DFT results

aqueous [Bi(H<sub>2</sub>O)<sub>8</sub>]³⁺ ion, geometry: square antiprism, spin state: singlet
functional: ωB97M-V/SMD//B3LYP-D4 with no outer waters
smallest Bi–O(water) Wiberg bond index (WBI): 0.23
Bi–H₂O Wiberg bond order (highest value): 0.24

reaction Mo(acac)3(g) + 9 H2O(g) → Mo(s) + 15 CO(g) + 39/2 H2(g), acac: acetylacetonate
functional: optB88-vdW//rev-vdW-DF2
remark: this method missed its lab check, putting depositions too far uphill
reaction energy (electronic): 24.63 eV
free energy change of the reaction at 200 °C, 1 bar of each gas: 4.11 eV
free energy change of the reaction at 300 °C, 1 bar of each gas: 0.79 eV
free energy change of the reaction at 400 °C, 1 bar of each gas: -2.56 eV

α-quartz silica, O vacancy adjacent to a H interstitial, most stable geometry for each charge state
functional: HSE06
remark: not checked against measurements
ΔV<sub>rel</sub> (q = +1, E<sub>F</sub> = E<sub>V</sub>): -9.4 Å^3
relaxation volume in charge state +1 with the Fermi level at the conduction band minimum: 7.5 Å^3
sensitivity of the defect formation energy to biaxial tensile strain in the (001) plane, charge state +1, electron chemical potential at the VBM: 29 meV/%
rate of change of the formation energy with uniaxial-stress tensile strain along [100], q = +1, Fermi energy at the valence band edge, lowest value over orientations: -13 meV/%
formation energy change per unit tensile strain under [100] uniaxial stress, highest value over orientations, q = +1, E<sub>F</sub> at the valence band maximum: 48 meV/%

bare Ru(0001), isopropoxodimethylaluminium adsorbed on a full inhibitor layer of (dimethylamino)trimethylsilane (bound by SiMe3(NMe2) → SiC5H14N* + ½ H2; 1.9 per nm²), 1.57 nm² cell
functional: r²SCAN+rVV10
remark: not checked against measurements; the inhibitors move aside, over an unknown barrier
molecular ΔE<sub>ads</sub> (negative for binding): -1.11 eV

CrB-type NbB (space group Cmcm), (101) top surface, current along [10-1], single crystal with fully diffuse surfaces
functional: r²SCAN + a Boltzmann size-effect model
remark: not checked against measurements; its bulk resistivity comes from a calculation that missed its lab check
line resistivity at 295 K (5 nm CD, aspect ratio 1): 40.8 uOhm cm
line resistivity at 295 K (10 nm CD, aspect ratio 1): 25.8 uOhm cm
line resistivity at 295 K (20 nm CD, aspect ratio 1): 18.0 uOhm cm

amorphous InGaZnO<sub>4</sub> (a-InGaZnO<sub>4</sub>), O atom (neighbours Ga at 1.90 Å (which has 4 O), Ga at 2.00 Å (5 O), In at 2.11 Å (5 O), Zn at 2.25 Å (5 O)), pristine, quenched model 3, 1 eV broadening, energies calibrated against the measured ZnO peak
functional: r²SCAN with half a core hole
remark: not checked against measurements; a learned potential made the glass
X-ray absorption cross-section σ at O K-edge peak 1 of 2: 1.07 Mb
oxygen K-edge photoabsorption cross section at peak 2 of 2: 1.16 Mb

the aqueous cleavage of the Si-O bond of Si(CH3)3-OSiH3 (a cluster model of a low-k organosilicate) by H2PO4⁻, 3 further explicit waters, etchant at 1 mol/L, direct path with no adduct
functional: PBE0-D3(BJ)/SMD//B3LYP-D4
remark: this method missed its lab check; the change with temperature is unreliable
log10 of the reaction rate per bond in 1/s from the Eyring equation at 80 °C with 1 M etchant: -6.4
log10 of the reaction rate per bond in 1/s from the Eyring equation at 160 °C with 1 M etchant: -4.6

Cu3Au-type PdCu<sub>3</sub>
functional: PBEsol + Boltzmann transport with electron-phonon scattering
remark: the same calculation in r2SCAN missed its lab check on Hall coefficients for a constant mean free path
295 K ordinary Hall coeff. (low field, − for electrons, + for holes): -0.650 ×10⁻¹⁰ m³/C
295 K carrier Hall mobility (phonon scattering only): 25 cm² V⁻¹ s⁻¹

bare RuAl(110), surface Ru atom (bonded to H, 6 Al and 4 Ru, and to S of the adsorbate; 0.1 Å above the adsorbate-free surface's top heavy atom; one of 2 alike) beside reacted H2S (split into S (on Al and Ru) and 2 × H (on Ru)), coverage 1.00 per nm²
functional: RPBE ΔSCF on r²SCAN+rVV10 geometries
remark: its lab check passed, but had no case like this; its calibration, in a metal, may not carry over; other products may be lower
Ru 3d5/2 core-electron binding energy (CEBE) from E<sub>F</sub> on a scale anchored to one measured line: 279.14 eV

the gas-phase reaction AuCl(NMe3) → AuCl + NMe3
functional: r²SCAN-D4//PBE0-D3(BJ)
remark: this method missed its lab check
BDE at 298 K: 213.9 kJ mol⁻¹

gaseous Ph⁺, singlet, cation of: phenyl radical
functional: ωB97X-D3(BJ)
Hirshfeld charge on the C atom not bonded to H: 0.24 e
least positive CH fragment charge (Hirshfeld): 0.10 e
most positive Hirshfeld charge on a single CH group: 0.18 e

reaction Ti(Cp)* + H* → Ti* + CpH* on N/Ti-terminated TiN(100)
functional: r²SCAN+rVV10//rev-vdW-DF2
remark: this method puts whole depositions too far uphill
reaction energy with each species adsorbed separately: 2.55 eV